At the r²SCAN+rVV10 level, a two-dimensional (2D) nanosheet of 1T-SnSe₂ in P-3m1, No. 164 (thickness 1 layer) shows a computed direct band gap of 1.392 eV. When bulk SnSe2 (CdI2 type, P-3m1) is measured, the smallest direct gap is 1.97 eV (single crystal, 77 K, allowed direct transitions, optical absorption edge).
According to DFT-HSE06, the (110) surface plane of rutile TiO₂ (t_film = 12.9 Å) has a computed direct band gap of 3.717 eV. When bulk TiO2 (rutile, P42/mnm) is measured, the smallest direct gap is 3.2 eV.
At the DFT-r2SCAN level, the (010) surface of Ga4PAs2Sb in Cm (4.1 Å film) shows a computed direct band gap of 1.972 eV.
At the HSE06@PBE level, a two-dimensional (2D) nanosheet of monoclinic In₅GaSe₆ in Cm, No. 8 (2 ML) shows a computed direct band gap of 1.751 eV.